Calculated properties

La2ScRhZn2 in I4/mmm by SG4 (remark: doubtful: the cell and its end members may not have kept one structure) -> enthalpy of mixing ΔH_mix from the P4/mmm end members Sc3RhZn2 and La3RhZn2 62.58 meV atom⁻¹
LaSc2RhZn2 in I4mm by HISS+SOC (remark: doubtful: the cell and its end members may not have kept one structure) -> enthalpy of mixing ΔH_mix from the P4/mmm end members Sc3RhZn2 and La3RhZn2 62.71 meV atom⁻¹